Simulation summary

Crystal, Space group, Theory, Remark, Electron effective mass [mₑ]
Rb3Bi3Te2SSe3, Cm, r²SCAN+rVV10, -, 0.20
NaMg2AlTe4, I-42m, r2SCAN, -, 0.21
Hf4PtS6Se4, P3m1, r²SCAN+D3(BJ), -, 0.60
ScBi3Se2Te4, Pm, optB88-vdW, -, 0.23
LiScAlBiO6, R3, r2SCAN, -, 0.48
SrNb2O6, C2/m, AM05, -, 1.08
Ca4Sn2SeO7, Pm, HSE06, -, 0.33
ordered CdPbS0.5Te1.5, P3m1, r2SCAN, -, 0.49
MgLaNS, P4/mmm, TASK, -, 0.40
CaAl2Se4, I-42m, PBEsol, -, 0.23
Sc2Se3, R-3m, r²SCAN+rVV10, -, 0.63
ordered PbSe0.5S0.25Te0.25, Cm, PBEsol, doubtful, 0.11